Calculated properties

[r²SCAN] Zr8Rh3Cu (P4/mmm): maximum ρλ over the transport axes = 38.4 ×10⁻¹⁶ Ω m²
[r²SCAN] PdPt3Zn7 intermetallic (Cmcm, No. 63): real part of the dielectric function at 633 nm = -7.5, absorptive part ε2 of the complex permittivity for 633 nm light = 13
[r2SCAN+rVV10] LuTeCl (Pmmn): hole DOS effective mass = 0.89 m0, effective density of states at the valence band edge at 300 K = 2.1e+19 cm⁻³, splitting of the top two valence bands = 0.85 eV
[r2SCAN+rVV10 shifted to the HSE06 gap] Ba2SrBi2 intermetallic (Ibam, No. 72): zero-frequency electronic refractive index = 2.96, ε∞ = 8.74, optical constant n at 589 nm = 3.90, Δn (long-wavelength limit) = 0.128, birefringence Δn at 589 nm = 0.952, direct absorption edge (α = 1 μm⁻¹) = 1.22 eV